DFT results

formula; functional; F-Si bond length in the transition state (breaking bond) [Å]; imaginary frequency of the transition state (magnitude, rigid slab) [cm⁻¹]; q_ads(TS), net Bader charge [e]; zero-point vibrational energy correction to the forward reaction barrier [eV]
decomposition of surface-bound SiCl2F to surface-bound SiCl2 and F on Si-terminated ZrSi2(021) (c < a < b); rev-vdW-DF2; 2.16; 41; -0.92; -0.04